First-principles data

m-ZrO2, F–Y complex (F_O–Y_Zr), charge +1, spin 1/2, on the O site with 3 Zr at a mean 2.09 Å, about C1 symmetry, nucleus: Zr with 7 O at 2.07 to 2.19 Å, 2.16 Å from the atom with the most spin by HSE06 (remark: the isotropic part lacks core polarization) → anisotropic component (A∥ − A_iso)/2 of the ⁹¹Zr hyperfine tensor -0.71 MHz